Calculated properties

r²SCAN+D3(BJ)-ATM gives a two-dimensional crystal of ZrHfS₂Se₂ in P2₁/m, #11 (1 layer thick) an energy of cleavage of 0.26 J/m2.
rVV10 gives a two-dimensional crystal of plumboselite (Pb₃SeO₅) (1 layer thick) an energy of cleavage of 0.67 J/m2.
rVV10 predicts that a two-dimensional crystal of Sb₂SeTe₂ in P2₁/m, #11 (1 layer thick) has an energy of cleavage of 0.41 J/m2.
rVV10 gives a two-dimensional crystal of USbAsO₆ in Cm, #8 (2-layer stack) an energy of cleavage of 0.66 J/m2.
MACE-MPA-0+D3(BJ) (machine-learned potential) predicts that a two-dimensional crystal of Mo₃W₂S₆Se₄ in Cm, #8 (1 layer thick) has an energy of cleavage of 0.52 J/m2.
PET-OMAD-S+D3(BJ) (machine-learned potential) predicts that a two-dimensional crystal of Sn₂HfS₆ in P3̄1m, #162 (1 layer thick) has an energy of cleavage of 0.50 J/m2.
rVV10 gives a sheet of Ta5Te2 in I4/mmm (1 layer) an energy of cleavage of 0.59 J/m2.
rVV10 gives a two-dimensional crystal of Mo₂W₃S₅Se₅ in Cm, #8 (1 layer thick) an energy of cleavage of 0.45 J/m2.
r²SCAN+D3(BJ) gives a two-dimensional crystal of PtSn₂S₅Se in Cm, #8 (1 layer thick) an energy of cleavage of 0.32 J/m2.
r²SCAN+D3(BJ) gives a two-dimensional crystal of Sc₄C₂F₃ in P3̄m1, #164 (2-layer stack) an energy of cleavage of 0.38 J/m2.
rVV10 gives a sheet of HfZrVS6 in Cm (2 layers) an energy of cleavage of 0.42 J/m2.
r²SCAN+D3(BJ) predicts that a two-dimensional crystal of CdCl2-type cadmium bromide (3-layer stack) has an energy of cleavage of 0.20 J/m2.
SevenNet-l3i5+D3(BJ) (machine-learned potential) predicts that a sheet of Te2Se in P63mc (1 layer) has an energy of cleavage of 0.50 J/m2.
rVV10 gives a two-dimensional crystal of HgTeCl in P1̄, #2 (3-layer stack) an energy of cleavage of 0.46 J/m2.
rVV10 predicts that a sheet of Pt4S5Te3 in Pm (1 layer) has an energy of cleavage of 0.59 J/m2.
r²SCAN+D3(BJ) gives a two-dimensional crystal of TiHf₂Se₆ in P3̄1m, #162 (4-layer stack) an energy of cleavage of 0.39 J/m2.
PET-OMat-S+D3(BJ) (machine-learned potential) gives a two-dimensional crystal of ordered AuBr₀.₅I₀.₅ in P4₂cm, #101 (1 layer thick) an energy of cleavage of 0.32 J/m2.
r²SCAN+D3(BJ) predicts that a two-dimensional crystal of InSb₃S₆ in Cmc2₁, #36 (2-layer stack) has an energy of cleavage of 0.43 J/m2.
rVV10 predicts that a two-dimensional crystal of SnGeS₂Se₂ in P2₁/m, #11 (2-layer stack) has an energy of cleavage of 0.40 J/m2.
SevenNet-l3i5+D3(BJ) (machine-learned potential) predicts that a two-dimensional crystal of Pt₄ZrS₅Se₅ in Cm, #8 (1 layer thick) has an energy of cleavage of 0.54 J/m2.
r²SCAN+rVV10 gives a two-dimensional crystal of PtSn₂Se₆ in P3̄1m, #162 (4-layer stack) an energy of cleavage of 0.29 J/m2.
LDA gives a two-dimensional crystal of SbInSeTe₂ in R3m, #160 (2-layer stack) an energy of cleavage of 0.31 J/m2.
r²SCAN+rVV10 gives a two-dimensional crystal of ordered PtSe₁.₅Te₀.₅ in C2/m, #12 (3-layer stack) an energy of cleavage of 0.43 J/m2.
HSE06+D3 gives a sheet of CaBiBS4 in C2/m (2 layers) an energy of cleavage of 0.29 J/m2.